Calculated properties

an N vacancy with added O near the interface of SiO2 on Si3N4 (model 2) (d_int = 0.0 Å (in a-Si3N4, from interface #1)) was studied in HISS (remark: one site in one model; not checked against measurements), where its binding energy (positive if bound) relative to a free O atom (charge 0 before and after) equals 7.59 eV, its binding energy (positive if bound) relative to a free O atom (charge -1 before and after) equals 7.47 eV, its binding energy (positive if bound) relative to a free O atom (Fermi level at mid-gap of amorphous Si3N4) equals 7.59 eV and its binding energy (positive if bound) relative to a free O atom (Fermi level at the CBM of amorphous Si3N4) equals 7.47 eV. Within HSE06, an N vacancy with added O near the interface of Al2O3 on Al0.25Ga0.75N(0001) (1.5 Å into the Al0.25Ga0.75N from interface 1, the Ga face, (0001), of Al0.25Ga0.75N against Al2O3) (remark: one site in one model; the defect moves or rebonds away from this site; not checked against measurements) is found to have a binding energy (positive if bound) relative to a free O atom (charge +1 before and after) of 7.27 eV, a binding energy (positive if bound) relative to a free O atom (Fermi level at mid-gap of Al0.25Ga0.75N) of 7.27 eV and a binding energy (positive if bound) relative to a free O atom (Fermi level at the CBM of Al0.25Ga0.75N) of 7.27 eV. Within HSE06, an As vacancy with added O near the interface of Al2O3 on As-terminated In0.5Ga0.5As(001) (1.1 Å into the In0.5Ga0.5As from interface 1, the upper As-terminated (001) face of In0.5Ga0.5As against Al2O3) (remark: one site in one model; includes a wider rearrangement of the stack; not checked against measurements) is found to have a binding energy (positive if bound) relative to a free O atom (charge -1 before and after) of 7.42 eV and a binding energy (positive if bound) relative to a free O atom (Fermi level at the CBM of In0.5Ga0.5As) of 6.46 eV. Within HISS, a Ge dangling bond (backed by three O) with added O near the interface of GeO2 on Ge(001) (d_int = 3.6 Å (in a-GeO2, from interface #2)) (remark: one site in one model; the site was built around H, so may be tight; a lower structure may be missing; the passivant also bonds to other atoms; its rebonding leaves an atom further out short of a bond; not checked against measurements) is found to have a binding energy (positive if bound) relative to a free O atom (charge -1 before and after) of 5.29 eV and a binding energy (positive if bound) relative to a free O atom (Fermi level at the CBM of Ge) of 5.29 eV.